When substitutional Fe on the Si site at the interstitial-type Frank partial dislocation in silicon (Si) (space group Fd-3m) (Burgers vector 1/3⟨111⟩, line along ⟨110⟩, fault plane (111), core structure: 5/7 ring, with every atom fourfold, one defect per 15.4 Å of line) is calculated with r²SCAN (remark: this method missed its lab check), the segregation energy to the dislocation with E_F at VBM + 0.16 eV, sign chosen so that positive means attraction is 1.86 eV and the segregation energy to the dislocation with E_F at VBM + 0.42 eV, sign chosen so that positive means attraction is 1.78 eV.